First-principles data

* Rb3WO3F3 (R3, #146), on the lattice of K3WO3F3: HSE06 calculated Eg 6.38 eV